Simulation summary

Crystal	Space group	Functional	Remark	Effective mass of electrons [m0]
Na3LiH4Se4	P1	optB88-vdW	-	0.37
strontium gallate	P2_1/m	AM05	-	0.32
K2 Mg1 Na2 P4 Zn3	Fmm2	AM05	-	0.15
Ga5 N6 Sc1	P3m1	TM	-	0.19
Al7 As2 Sb5	R3m	MS-B86bl	-	0.14
Li3SbSe2S2	Fmm2	r2SCAN	doubtful	0.77
Br6 Cd1 Li2 Sn1	R3	r2SCAN	doubtful	1.02
Cd1 Mg3 S3 Se1	Pmm2	HLE17	-	0.31
CdScAsS	R3m	AM05	-	0.24
ordered Cs0.25Rb0.75O	C2	LDA	-	0.84
K1 La1 Se2	R-3m	LDA	-	0.59
Ba4Bi3SbO10	P1	PBEsol	-	0.83
Li2MgBr2Cl2	Cmmm	PBEsol	-	0.33
SrMg2H6	P4/mmm	r2SCAN	-	0.48
As1 S3 Zn1	C2/m	r2SCAN+D3(BJ)	-	0.54
Ba3 Lu4 O9	R-3	PBEsol	-	0.41
As1 B1 Ga1 N1	P-6m2	r2SCAN+D3(BJ)	-	0.10
K4 Pd2 Se1 Te3	Cm	PBEsol	doubtful	0.39
As1 Cu1 Li2	F-43m	PBEsol	-	0.07
BaSrCaWO6	I-4	r2SCAN	-	1.01
Hg1 Na2 S4 Sn1	I-4	rev-vdW-DF2	-	0.26
Cs2 Na1 Nb1 Se4	I-42m	PBEsol	-	0.76
Al2 In1 Lu1 O6	P-3m1	HISS	-	0.43
S4 Se1 Sn1	P2/m	BEEF-vdW	doubtful	0.49